DFT results

We ran SOGGA on IrNi2Sb6 in #162 and found that its average DOS within approximately ±0.4 eV of the Fermi level is 0.311 states/eV per atom.
We ran PBEsol on the (10-10) Y3Ag2Al surface in #164 (d_slab = 13.1 Å) and found that its surface energy per unit area is 1.24 J/m2.
When a gold substitutional on magnesium in MgAg2GeO4 in #82 (substituted fraction x = 1/4) is calculated with HSE06 (remark: doubtful), the calculated largest energy gap near the Fermi level is 1.119 eV.
When a neutral native yttrium interstitial in YScCSe in #186 (32-atom supercell) is calculated with MS1, the average DOS within approximately ±0.4 eV of the Fermi level is 0.256 states/eV per atom.
We ran PBEsol on BaPbTa2O6 in #65 and found that its average DOS within approximately ±0.4 eV of the Fermi level is 0.341 states/eV per atom.
When a bismuth substitutional on magnesium (site 2 of 2) in Mg2ZnS3 in #9 (substituted fraction x = 1/12) is calculated with r2SCAN, the calculated gap between the highest occupied and lowest unoccupied levels is 0.867 eV.
When BaCuS2 in #123 is calculated with PBEsol, the bulk modulus B_0 is 60 GPa.
We ran PBEsol on a neutral vacancy on the silver sublattice (site 4 of 7) in AuAg12Sn3 in #38 (vs. pure elements, 32 atoms/cell) and found that its defect formation energy is 0.59 eV.
When an aluminum substitutional on zinc (next to 4 Pt and 4 Zn) in ZrPtZn2 in #216 (substituted fraction x = 1/16) is calculated with HSE06, the average DOS within approximately ±0.4 eV of the Fermi level is 0.219 states/eV per atom.
We ran optB88-vdW on a mercury substitutional on aluminum (next to 10 Al) in LaMnAl11 in #2 (substituted fraction x = 1/22) (remark: doubtful: it includes the strain energy of another functional's geometry) and found that its substitutional energy is 0.64 eV.
We ran SevenNet-l3i5 (machine-learned potential) on a sulfur substitutional on selenium in Hf6PtSe2 in #157 (substituted fraction x = 1/12) and found that its substitutional energy is -0.31 eV.
We ran PBEsol on a neutral vacancy on the zinc sublattice (site 5 of 6) in Mg3Zn8Ga in #8 (36-atom supercell) and found that its average DOS within approximately ±0.4 eV of the Fermi level is 0.293 states/eV per atom.
When the (100) surface of VHfTaO6 in P42nm (9.5 Å film) is calculated with PBEsol, the surface energy per unit area is 1.20 J/m2.
When Fe6CoPt2Ni in P4mm is calculated with PBEsol, the S-wave velocity of the polycrystalline material is 2.723 km s⁻¹ and the Debye temperature (elastic) is 396.4 K.
We ran MACE-MPA-0 (machine-learned potential) on the (100) In2Te surface in #12 (d_slab = 12.9 Å) (remark: doubtful) and found that its surface energy per unit area is 0.26 J/m2.
We ran PBEsol on WMo6 in #139 and found that its average DOS within approximately ±0.4 eV of the Fermi level is 0.638 states/eV per atom.
We ran TM on a neutral indium-on-antimony antisite defect in ordered InAs0.5Sb0.5 in #26 (vs. pure elements, 32 atoms/cell) (remark: doubtful: it includes the strain energy of another functional's geometry) and found that its defect formation energy is 1.61 eV.
When Cs2KMoBr6 in Fm-3m is calculated with HSE06, the magnetization M is 0.30 μB/atom.
We ran r2SCAN on the (001) Ag2Zn3Ga2 surface in #12 (d_slab = 6.5 Å) and found that its surface energy per unit area is 0.63 J/m2.
When TaMoNiAl in F-43m is calculated with PBEsol, the formation energy per atom is -0.15 eV per atom.
We ran HLE17 on the (001) BaAg2GeS4 surface in #23 (d_slab = 4.0 Å) and found that its electron affinity (EA) is 4.25 eV.
When rock-salt SrS in Fm-3m is calculated with revTPSS (remark: doubtful: it includes the strain energy of another functional's geometry), the formation energy per atom is -2.27 eV per atom. In the lab, SrS (Fm-3m) shows a formation enthalpy of -452.7 kJ/mol, or -2.346 eV/atom (cubic, 298 K).
When BGe5N8 in #9 (middle pair) is calculated with HISS (remark: doubtful: the moment doesn't fit the electron count, so bands are partly filled on this k-mesh), the calculated largest energy gap near the Fermi level is 3.682 eV, the calculated gap between the highest occupied and lowest unoccupied levels is 0.000 eV, the total magnetic moment per cell is 1 μ_B and the maximum site-projected spin moment is 0.393 μ_B.
We ran r2SCAN+D4 on BaSrSi in #216 and found that its calculated largest energy gap near the Fermi level is 0.346 eV and its calculated gap between the highest occupied and lowest unoccupied levels is 0.346 eV.